Calculated properties

crystal; case; functional; remark; result
bare Al(111); ordered monolayer of the carboxylic acid C12H22O2 (R-COOH → RCOO* + ½ H2, R = undec-10-enyl), 4.84 molecules per nm², 1 per cell; r2SCAN+rVV10 on rev-vdW-DF2 geometries; not checked against measurements; surface work function prior to functionalisation 4.21 eV
amorphous indium gallium zinc oxide with an atomic ratio of In:Ga:Zn = 1:3:6; "O atom (bonded to 1 In, 1 Ga and 1 Zn; to 1 In, 2 Ga and 1 Zn without the defect; 3.49 Å from the defect) at an O vacancy (charge +2; the missing O was bonded to 2 Ga and 1 Zn; nearest metals Ga at 1.6 Å, Ga at 2.0 Å, Zn at 2.4 Å, Ga at 3.3 Å and Zn at 3.3 Å)"; HSE06 on r2SCAN geometries; "such values missed their lab check; a learned potential made the glass; includes a lasting rearrangement of the glass"; C_Q(¹⁷O) 5.26 MHz
cubic yttrium sesquioxide; N substitutional on O neighboring an Al substitutional on Y (NO–AlY), net charge 0, electron spin 1/2, host Y site with 6 bonds to O averaging 2.28 Å, symmetry close to C1; DD-PBE0 on HSE06 geometries; -; "total spin population on the Al atoms -0.01 electrons; total spin population on the N atoms 0.88 electrons; total spin population on the O atoms 0.11 electrons; total spin population on the Y atoms 0.02 electrons"
amorphous indium gallium oxide with an atomic In:Ga ratio of 1:5; "O atom (of a hydroxyl; neighbours Ga at 2.02 Å (which has 5 O), Ga at 2.03 Å (5 O); H at 0.973 Å; 0.97 Å from the defect) at interstitial H (charge -1; as a hydroxyl; nearest metals Ga at 2.3 Å, Ga at 2.5 Å, Ga at 2.6 Å, Ga at 2.7 Å and Ga at 2.9 Å)"; r2SCAN meta-GGA; "such values missed their lab check; a learned potential made the glass; metals trap two of the electrons, and in HSE06 such forms are almost never as stable as charge +1; includes a lasting rearrangement of the glass"; "C_Q(¹⁷O) -5.66 MHz; quadrupolar asymmetry parameter ηQ 0.27"
α-gallium mononitride; vacant N site neighboring a Li substitutional on Ga (VN–LiGa), charge +1, atom: Li with 3 N at 1.93 to 1.94 Å, part of the defect; HSE06 ΔSCF on r2SCAN geometries; such values missed their lab check, which had only other elements; Li 1s core-level binding energy shift relative to substitutional Li on the Ga site in charge state -2 1.67 eV
regular Ge-O bond near the interface of GeO₂ on Ge(001); 1.4 Å into the amorphous GeO2 from interface 1, total charge 0, reaction: Ge-O + H2 → Ge-H + H-O; HISS; "one path at one site in one model; may include a change elsewhere in the stack; not checked against measurements"; "Ea,fwd 1.66 eV; activation energy of the reverse reaction 1.97 eV; ΔE_rxn -0.30 eV"
hydroxyl-terminated wurtzite ZnO(0001) with bridging OH at a surface density of 5.6 nm⁻²; "O atom (in C10H14InO4; bonded to C and In; one of 4 alike) of the adsorbed product of the step O-H* + In(acac)3 → O-In(acac)2* + Hacac, 0.92 nm⁻² coverage"; HSE06 ΔSCF on r2SCAN+rVV10 geometries; "its lab check passed, but had no case like this; the slab has an unscreened polarization field; the slab's own field lowers the top's lines by roughly 0.2 eV against the substrate's; the product may have lower forms"; "O 1s core-level binding energy (CLBE, from the surface's pre-adsorption vacuum level, aligned to one measured peak) 535.23 eV; O 1s relative binding energy (substrate line set to zero) 2.12 eV"
Ni at the Σ19 (331)[1-10] symmetric tilt CSL boundary in fcc Cu; substitutional solute on the Cu site, 0.9 atoms nm⁻²; r2SCAN meta-GGA; the solute's site lies off the boundary plane; "nearest-neighbor Ni-Cu distance (shortest) 2.43 Å; Q_Bader of solute Ni -0.09 e; additional expansion perpendicular to the boundary plane vs. the clean boundary -0.01 Å"
sulfur on the oxygen site near the a-HfO₂/1L-MoS₂ interface; at a depth of 1.4 Å in amorphous HfO₂ from interface 2, 4-fold coordinated by Hf; HSE06+D3(BJ); one site in one model; "total spin magnetic moment (q = 0) 0.00 μ_B; nearest-neighbour distance of the S atom (S–Hf), q = 0 2.463 Å; IAO charge on the sulfur atom (q = 0) -0.51 e"
cleavage of the Si–O bond in SiF₃-OH by aqueous H₃PO₄; associative attack at 1 molar etchant, with 3 more water molecules included explicitly; ωB97M-V/SMD//B3LYP-D4; "this method missed its lab check; no saddle was found, so a constrained structure stands in for it"; relative Gibbs energy of TS3 (Si-O scission, 25 °C, separated reactants = 0) 42.0 kJ/mol
the aqueous cleavage of the Si-H bond of Si-H at a corner of a ten-atom cage cut from silicon and capped with H, as on a (111) face (a cluster model of silicon) by water (helped by NH3); 3 further explicit waters, etchant at 1 mol/L, an alternative to the lowest path found, associative path; LC-ωPBE-D3(BJ)/SMD//B3LYP-D4; this method missed its lab check; largest free energy barrier at 25 °C measured from the reactants or any preceding minimum 127.7 kJ/mol
sapphire (aluminum(III) oxide); Cr substitutional on Al (CrAl), charge +1, spin 1, about C1 symmetry, nucleus: Al with 6 O at 1.83 to 2.02 Å, 2.83 Å from the atom with the most spin; DD-PBE0 on HSE06 geometries; the sign means little, as η is near 1; aluminum-27 nuclear quadrupole coupling eQV_zz/h -2.34 MHz
(0001) face of β-Si₃N₄ carrying 6.0 Si–H and 6.0 NH per nm²; etch step (*N)2(*NH)SiH + H2O(g) → (*N)2(*NH)Si(OH) + H2(g) (H2O replacing H), 1.50 nm² supercell; HSE06-D3(BJ)//r2SCAN+rVV10 with a CCSD(T) cluster correction; r2SCAN+rVV10 missed its lab check on barriers; "activation barrier relative to the adsorbed reactants 1.93 eV; ΔE‡ measured from the separated reactants 1.57 eV; reverse activation barrier with respect to the adsorbed final state 2.66 eV; overall reaction barrier, taken as the greatest climb from any state to a later one on the energy profile including desorption 1.93 eV"
amorphous In-Ga oxide (In:Ga = 2:1); "O atom (neighbours Ga at 1.89 Å (which has 4 O), Ga at 1.93 Å (4 O), In at 2.17 Å (5 O), In at 2.56 Å (5 O); 1.69 Å from the defect) at an O vacancy (charge +2; the missing O was bonded to 3 In and 1 Ga; nearest metals In at 2.1 Å, Ga at 2.1 Å, In at 2.4 Å, In at 2.7 Å and Ga at 3.1 Å), 1 eV broadening, energy scale calibrated to ZnO's measured peak"; r2SCAN with a full core hole; "such values missed their lab check; a learned potential made the glass"; "O K-edge XANES onset energy at σ = 0.25 Mb 532.57 eV; E_centroid (O K-edge XAS, 528–548 eV) 538.59 eV; X-ray absorption peak energy Ep (O K edge, 1st of 3 peaks) 534.6 eV; energy position of oxygen K-edge XANES peak 2 of 3 536.8 eV; E_peak (O K-edge absorption, peak 3 of 3) 546.2 eV"
amorphous SiO2 with 4.1 OH per nm²; band of the O-H stretch of OH bonded to Hf and Si (one mode per cell) at the reacting site before the step O-H* + O-Hf(OMe)3* → (O)2Hf(OMe)2* + MeOH (earlier: Hf(OMe)4 monomer binds at O-H and loses OMe as MeOH), 1.5 nm² cell; DFT (PBEsol); "such values missed their lab check in r2SCAN+rVV10; one small patch, and a learned potential made the glass"; harmonic frequency ω 3662 1/cm
hydroxylated monoclinic ZrO₂(-111) surface (4.5 bridging OH/nm²); C atom (bonded to 2 H, C and S) of intact adsorbed BuSH, 0.75 nm⁻² coverage; r2SCAN ΔSCF on r2SCAN+rVV10 geometries; "its lab check passed, but had no case like this; at best metastable, as a reacted form is lower; a bond of the surface opens"; C 1s core-level binding energy (CLBE, from the surface's pre-adsorption vacuum level, aligned to one measured peak) 290.11 eV